Compound, Space group, Method, Electron-phonon resistivity at 300 K (SOC included) [μΩ·cm], Conduction-electron mean free path at 300 K with spin-orbit effects included [nm]
Ti5ReOs4, No. 166, "phonons alone in PBEsol, at 300 K, with spin-orbit coupling", 7.66, 25.9
Ta2Nb2Re3, No. 139, "phonons alone in PBEsol, at 300 K, with spin-orbit coupling", 7.03, 27.0
PdPtBe4, No. 22, "phonons alone in PBEsol, at 300 K, with spin-orbit coupling", 16.82, 12.6
ruthenium monoboride (RuB), No. 187, "phonons alone in PBEsol, at 300 K, with spin-orbit coupling", 6.27, 17.5
Pt4Zn3Ga, Pmmm, "phonons alone in PBEsol, at 300 K, with spin-orbit coupling", 5.72, 25.2
orthorhombic rhenium dioxide, -, "phonons alone in PBEsol, at 300 K, with spin-orbit coupling", 24.15, 9.6
Pt4AsTe2, No. 160, "phonons alone in PBEsol, at 300 K, with spin-orbit coupling", 29.13, 6.1